With r²SCAN+rVV10, we obtain for monoclinic KNa$_{3}$Al$_{4}$Se$_{6}$ (C2/m, no. 12) an EFG tensor eigenvalue V$_{zz}$ for K of -1.59 ×10²¹ V/m², a (V$_{xx}$ − V$_{yy}$)/V$_{zz}$ at the K site of 0.01, an absolute value of eQV_zz/h at the potassium nucleus of 2.32 MHz, a highest K NQR frequency of 1.16 MHz, an EFG tensor eigenvalue V$_{zz}$ for Al of -3.43 ×10²¹ V/m² and a (V$_{xx}$ − V$_{yy}$)/V$_{zz}$ at the Al site of 0.06. With DFT (r2SCAN), we obtain for monoclinic Y$_{2}$IrO$_{6}$ (P2$_{1}$/c, no. 14) an EFG tensor eigenvalue V$_{zz}$ for Y of -8.33 ×10²¹ V/m² and a (V$_{xx}$ − V$_{yy}$)/V$_{zz}$ at the Y site of 0.81. Calculations on trigonal Au$_{6}$In$_{2}$Ga (P-3m1, no. 164) with DFT (r2SCAN) yield an EFG tensor eigenvalue V$_{zz}$ for In of 22.6 ×10²¹ V/m², a (V$_{xx}$ − V$_{yy}$)/V$_{zz}$ at the In site of 0.00, an absolute value of eQV_zz/h at the indium nucleus of 422 MHz, a highest In NQR frequency of 70.3 MHz, an EFG tensor eigenvalue V$_{zz}$ for Ga of -12.0 ×10²¹ V/m² and a (V$_{xx}$ − V$_{yy}$)/V$_{zz}$ at the Ga site of 0.00. With DFT (r2SCAN), we obtain for tetragonal Ta$_{4}$NiIr (I422, no. 97) an EFG tensor eigenvalue V$_{zz}$ for Ta of -9.35 ×10²¹ V/m², a (V$_{xx}$ − V$_{yy}$)/V$_{zz}$ at the Ta site of 0.86, an absolute value of eQV_zz/h at the tantalum nucleus of 717 MHz, a highest Ta NQR frequency of 141 MHz, an EFG tensor eigenvalue V$_{zz}$ for Ni of 0.49 ×10²¹ V/m² and a (V$_{xx}$ − V$_{yy}$)/V$_{zz}$ at the Ni site of 0.00. With r²SCAN+rVV10, we obtain for tetragonal Sc$_{5}$SbTe$_{4}$ (I4/m, no. 87) an EFG tensor eigenvalue V$_{zz}$ for Sb of 3.84 ×10²¹ V/m², a (V$_{xx}$ − V$_{yy}$)/V$_{zz}$ at the Sb site of 0.00, an absolute value of eQV_zz/h at the antimony nucleus of 50.4 MHz, a highest Sb NQR frequency of 15.1 MHz, an EFG tensor eigenvalue V$_{zz}$ for Te of 0.97 ×10²¹ V/m² and a (V$_{xx}$ − V$_{yy}$)/V$_{zz}$ at the Te site of 0.38. With DFT (r2SCAN), we obtain for rhombohedral Ca$_{3}$Pb(CO$_{3}$)$_{4}$ (R32, no. 155) an EFG tensor eigenvalue V$_{zz}$ for Ca of -1.28 ×10²¹ V/m², a (V$_{xx}$ − V$_{yy}$)/V$_{zz}$ at the Ca site of 0.14, an absolute value of eQV_zz/h at the calcium nucleus of 1.26 MHz, a highest Ca NQR frequency of 0.270 MHz, an EFG tensor eigenvalue V$_{zz}$ for Pb of -7.84 ×10²¹ V/m² and a (V$_{xx}$ − V$_{yy}$)/V$_{zz}$ at the Pb site of 0.00. Calculations on orthorhombic LiY$_{2}$Ti$_{2}$O$_{5}$S$_{2}$ (Immm, no. 71) with DFT (r2SCAN) yield an EFG tensor eigenvalue V$_{zz}$ for Li of 0.34 ×10²¹ V/m², a (V$_{xx}$ − V$_{yy}$)/V$_{zz}$ at the Li site of 0.24, an absolute value of eQV_zz/h at the lithium nucleus of 0.326 MHz, a highest Li NQR frequency of 0.164 MHz, an EFG tensor eigenvalue V$_{zz}$ for Y of -3.60 ×10²¹ V/m² and a (V$_{xx}$ − V$_{yy}$)/V$_{zz}$ at the Y site of 0.01. With r²SCAN+rVV10, we obtain for RbSb2Cl7 (P-1) an EFG tensor eigenvalue V$_{zz}$ for Rb of -1.28 ×10²¹ V/m², a (V$_{xx}$ − V$_{yy}$)/V$_{zz}$ at the Rb site of 0.89, an absolute value of eQV_zz/h at the rubidium nucleus of 4.14 MHz and a highest Rb NQR frequency of 2.33 MHz. Calculations on monoclinic Hf$_{4}$CoNiP$_{2}$ (Pm, no. 6) with DFT (r2SCAN) yield an EFG tensor eigenvalue V$_{zz}$ for Co of -2.70 ×10²¹ V/m², a (V$_{xx}$ − V$_{yy}$)/V$_{zz}$ at the Co site of 0.44, an absolute value of eQV_zz/h at the cobalt nucleus of 27.4 MHz, a highest Co NQR frequency of 5.75 MHz, an EFG tensor eigenvalue V$_{zz}$ for Ni of -2.76 ×10²¹ V/m² and a (V$_{xx}$ − V$_{yy}$)/V$_{zz}$ at the Ni site of 0.78. Calculations on trigonal KSr$_{2}$IrH$_{8}$ (P-3m1, no. 164) with DFT (r2SCAN) yield an EFG tensor eigenvalue V$_{zz}$ for K of -0.38 ×10²¹ V/m², a (V$_{xx}$ − V$_{yy}$)/V$_{zz}$ at the K site of 0.00, an absolute value of eQV_zz/h at the potassium nucleus of 0.557 MHz, a highest K NQR frequency of 0.278 MHz, an EFG tensor eigenvalue V$_{zz}$ for Sr of -1.15 ×10²¹ V/m² and a (V$_{xx}$ − V$_{yy}$)/V$_{zz}$ at the Sr site of 0.00. Calculations on tetragonal SrPd$_{4}$Zn$_{8}$ (I4/mmm, no. 139) with DFT (r2SCAN) yield an EFG tensor eigenvalue V$_{zz}$ for Sr of 4.70 ×10²¹ V/m², a (V$_{xx}$ − V$_{yy}$)/V$_{zz}$ at the Sr site of 0.00, an absolute value of eQV_zz/h at the strontium nucleus of 34.6 MHz, a highest Sr NQR frequency of 5.77 MHz, an EFG tensor eigenvalue V$_{zz}$ for Pd of -7.91 ×10²¹ V/m² and a (V$_{xx}$ − V$_{yy}$)/V$_{zz}$ at the Pd site of 0.31. With r²SCAN+rVV10, we obtain for triclinic C$_{10}$H$_{8}$N$_{2}$O$_{4}$S (P-1, no. 2) an EFG tensor eigenvalue V$_{zz}$ for S of 16.2 ×10²¹ V/m², a (V$_{xx}$ − V$_{yy}$)/V$_{zz}$ at the S site of 0.46, an absolute value of eQV_zz/h at the sulfur nucleus of 27.2 MHz and a highest S NQR frequency of 14.1 MHz. With DFT (r2SCAN), we obtain for AgPbSbS3 (P21/c) an EFG tensor eigenvalue V$_{zz}$ for Ag of 11.0 ×10²¹ V/m², a (V$_{xx}$ − V$_{yy}$)/V$_{zz}$ at the Ag site of 0.96, an EFG tensor eigenvalue V$_{zz}$ for Pb of -6.09 ×10²¹ V/m², a (V$_{xx}$ − V$_{yy}$)/V$_{zz}$ at the Pb site of 0.59, an EFG tensor eigenvalue V$_{zz}$ for Sb of -16.5 ×10²¹ V/m² and a (V$_{xx}$ − V$_{yy}$)/V$_{zz}$ at the Sb site of 0.41. With r²SCAN+U, we obtain for monoclinic CuMgP$_{2}$O$_{7}$ (C2, no. 5) an EFG tensor eigenvalue V$_{zz}$ for Cu of -21.8 ×10²¹ V/m², a (V$_{xx}$ − V$_{yy}$)/V$_{zz}$ at the Cu site of 0.04, an absolute value of eQV_zz/h at the copper nucleus of 116 MHz, a highest Cu NQR frequency of 57.9 MHz, an EFG tensor eigenvalue V$_{zz}$ for Mg of 2.67 ×10²¹ V/m² and a (V$_{xx}$ − V$_{yy}$)/V$_{zz}$ at the Mg site of 0.20. With DFT (r2SCAN), we obtain for cubic LiRaH$_{3}$ (Pm-3m, no. 221) an EFG tensor eigenvalue V$_{zz}$ for Li of 0.00 ×10²¹ V/m², an EFG tensor eigenvalue V$_{zz}$ for Ra of 0.00 ×10²¹ V/m², an EFG tensor eigenvalue V$_{zz}$ for H of 0.074 ×10²¹ V/m², a (V$_{xx}$ − V$_{yy}$)/V$_{zz}$ at the H site of 0.00, an absolute value of eQV_zz/h at the hydrogen nucleus of 0.0051 MHz and a highest H NQR frequency of 0.0038 MHz. With DFT (r2SCAN), we obtain for Sr2Rh12P7 (P-3) an EFG tensor eigenvalue V$_{zz}$ for Sr of 0.82 ×10²¹ V/m², a (V$_{xx}$ − V$_{yy}$)/V$_{zz}$ at the Sr site of 0.00, an absolute value of eQV_zz/h at the strontium nucleus of 6.04 MHz and a highest Sr NQR frequency of 1.01 MHz. Calculations on triclinic Cu$_{2}$V$_{3}$W(PO$_{4}$)$_{6}$ (P1, no. 1) with r²SCAN+U yield an EFG tensor eigenvalue V$_{zz}$ for W of 15.7 ×10²¹ V/m² and a (V$_{xx}$ − V$_{yy}$)/V$_{zz}$ at the W site of 0.32. Calculations on Sr2GaGe (P21/m) with DFT (r2SCAN) yield an EFG tensor eigenvalue V$_{zz}$ for Ga of 2.59 ×10²¹ V/m², a (V$_{xx}$ − V$_{yy}$)/V$_{zz}$ at the Ga site of 0.23, an absolute value of eQV_zz/h at the gallium nucleus of 10.7 MHz, a highest Ga NQR frequency of 5.40 MHz, an EFG tensor eigenvalue V$_{zz}$ for Ge of 2.83 ×10²¹ V/m² and a (V$_{xx}$ − V$_{yy}$)/V$_{zz}$ at the Ge site of 0.49. Calculations on rhombohedral MnSi(BO$_{3}$)$_{2}$ (R-3, no. 148) with r²SCAN+U yield an EFG tensor eigenvalue V$_{zz}$ for B of 2.87 ×10²¹ V/m², a (V$_{xx}$ − V$_{yy}$)/V$_{zz}$ at the B site of 0.00, an absolute value of eQV_zz/h at the boron nucleus of 2.82 MHz, a highest B NQR frequency of 1.41 MHz, an EFG tensor eigenvalue V$_{zz}$ for O of -8.36 ×10²¹ V/m² and a (V$_{xx}$ − V$_{yy}$)/V$_{zz}$ at the O site of 0.86. With DFT (r2SCAN), we obtain for tetragonal Sr$_{2}$Pd$_{4}$AgIn$_{3}$ (P-4m2, no. 115) an EFG tensor eigenvalue V$_{zz}$ for Sr of -0.95 ×10²¹ V/m², a (V$_{xx}$ − V$_{yy}$)/V$_{zz}$ at the Sr site of 0.80, an absolute value of eQV_zz/h at the strontium nucleus of 6.98 MHz, a highest Sr NQR frequency of 1.10 MHz, an EFG tensor eigenvalue V$_{zz}$ for Ag of 3.86 ×10²¹ V/m² and a (V$_{xx}$ − V$_{yy}$)/V$_{zz}$ at the Ag site of 0.00. Calculations on CsH2 (C2/m) with DFT (r2SCAN) yield an EFG tensor eigenvalue V$_{zz}$ for Cs of 3.39 ×10²¹ V/m², a (V$_{xx}$ − V$_{yy}$)/V$_{zz}$ at the Cs site of 0.00, an absolute value of eQV_zz/h at the cesium nucleus of 0.281 MHz and a highest Cs NQR frequency of 0.060 MHz. With r²SCAN+U, we obtain for triclinic BiMnVO$_{5}$ (P-1, no. 2) an EFG tensor eigenvalue V$_{zz}$ for Bi of -80.9 ×10²¹ V/m², a (V$_{xx}$ − V$_{yy}$)/V$_{zz}$ at the Bi site of 0.09, an absolute value of eQV_zz/h at the bismuth nucleus of 825 MHz, a highest Bi NQR frequency of 137 MHz, an EFG tensor eigenvalue V$_{zz}$ for V of -1.46 ×10²¹ V/m² and a (V$_{xx}$ − V$_{yy}$)/V$_{zz}$ at the V site of 0.51. With DFT (r2SCAN), we obtain for rhombohedral Ti$_{2}$CBi (R-3m, no. 166) an EFG tensor eigenvalue V$_{zz}$ for Bi of -65.0 ×10²¹ V/m², a (V$_{xx}$ − V$_{yy}$)/V$_{zz}$ at the Bi site of 0.00, an absolute value of eQV_zz/h at the bismuth nucleus of 663 MHz and a highest Bi NQR frequency of 111 MHz. With DFT (r2SCAN), we obtain for orthorhombic BiRuO$_{4}$ (Cmcm, no. 63) an EFG tensor eigenvalue V$_{zz}$ for Bi of -27.1 ×10²¹ V/m², a (V$_{xx}$ − V$_{yy}$)/V$_{zz}$ at the Bi site of 0.06, an absolute value of eQV_zz/h at the bismuth nucleus of 276 MHz, a highest Bi NQR frequency of 46.1 MHz, an EFG tensor eigenvalue V$_{zz}$ for Ru of 2.20 ×10²¹ V/m² and a (V$_{xx}$ − V$_{yy}$)/V$_{zz}$ at the Ru site of 0.28. Calculations on hexagonal Zr$_{3}$NiRu$_{2}$Ga$_{3}$ (P-62m, no. 189) with DFT (r2SCAN) yield an EFG tensor eigenvalue V$_{zz}$ for Zr of 4.78 ×10²¹ V/m², a (V$_{xx}$ − V$_{yy}$)/V$_{zz}$ at the Zr site of 0.40, an absolute value of eQV_zz/h at the zirconium nucleus of 20.3 MHz, a highest Zr NQR frequency of 5.92 MHz, an EFG tensor eigenvalue V$_{zz}$ for Ni of 3.95 ×10²¹ V/m² and a (V$_{xx}$ − V$_{yy}$)/V$_{zz}$ at the Ni site of 0.00. Calculations on rhombohedral KLi$_{6}$RuO$_{6}$ (R-3m, no. 166) with DFT (r2SCAN) yield an EFG tensor eigenvalue V$_{zz}$ for O of 6.75 ×10²¹ V/m², a (V$_{xx}$ − V$_{yy}$)/V$_{zz}$ at the O site of 0.19, an absolute value of eQV_zz/h at the oxygen nucleus of 4.18 MHz and a highest O NQR frequency of 1.25 MHz. With DFT (r2SCAN), we obtain for tetragonal Ag$_{5}$Zn$_{4}$Ga (P4/mmm, no. 123) an EFG tensor eigenvalue V$_{zz}$ for Ga of -1.77 ×10²¹ V/m², a (V$_{xx}$ − V$_{yy}$)/V$_{zz}$ at the Ga site of 0.00, an absolute value of eQV_zz/h at the gallium nucleus of 7.31 MHz and a highest Ga NQR frequency of 3.65 MHz. With DFT (r2SCAN), we obtain for cubic NbNi$_{4}$Ru (F-43m, no. 216) an EFG tensor eigenvalue V$_{zz}$ for Nb of 0.00 ×10²¹ V/m², an EFG tensor eigenvalue V$_{zz}$ for Ni of 1.17 ×10²¹ V/m², a (V$_{xx}$ − V$_{yy}$)/V$_{zz}$ at the Ni site of 0.00, an absolute value of eQV_zz/h at the nickel nucleus of 4.59 MHz, a highest Ni NQR frequency of 2.30 MHz and an EFG tensor eigenvalue V$_{zz}$ for Ru of 0.00 ×10²¹ V/m². Calculations on rhombohedral YMg$_{2}$Pd$_{4}$In (R-3m, no. 166) with DFT (r2SCAN) yield an EFG tensor eigenvalue V$_{zz}$ for In of -3.71 ×10²¹ V/m², a (V$_{xx}$ − V$_{yy}$)/V$_{zz}$ at the In site of 0.00, an absolute value of eQV_zz/h at the indium nucleus of 69.2 MHz and a highest In NQR frequency of 11.5 MHz. With DFT (r2SCAN), we obtain for Zr2RhAl (Amm2) an EFG tensor eigenvalue V$_{zz}$ for Rh of 7.11 ×10²¹ V/m², a (V$_{xx}$ − V$_{yy}$)/V$_{zz}$ at the Rh site of 0.10, an EFG tensor eigenvalue V$_{zz}$ for Al of 2.08 ×10²¹ V/m², a (V$_{xx}$ − V$_{yy}$)/V$_{zz}$ at the Al site of 0.33, an absolute value of eQV_zz/h at the aluminum nucleus of 7.39 MHz and a highest Al NQR frequency of 2.17 MHz. Calculations on Ti3ZnCN (P-3m1) with DFT (r2SCAN) yield an EFG tensor eigenvalue V$_{zz}$ for N of 0.22 ×10²¹ V/m², a (V$_{xx}$ − V$_{yy}$)/V$_{zz}$ at the N site of 0.00, an absolute value of eQV_zz/h at the nitrogen nucleus of 0.110 MHz and a highest N NQR frequency of 0.082 MHz. Calculations on tetragonal Mn$_{2}$Co$_{2}$NiRhGa$_{2}$ (P-4m2, no. 115) with DFT (r2SCAN) yield an EFG tensor eigenvalue V$_{zz}$ for Mn of 1.22 ×10²¹ V/m², a (V$_{xx}$ − V$_{yy}$)/V$_{zz}$ at the Mn site of 0.97, an absolute value of eQV_zz/h at the manganese nucleus of 9.72 MHz, a highest Mn NQR frequency of 2.58 MHz, an EFG tensor eigenvalue V$_{zz}$ for Ni of 0.12 ×10²¹ V/m² and a (V$_{xx}$ − V$_{yy}$)/V$_{zz}$ at the Ni site of 0.00.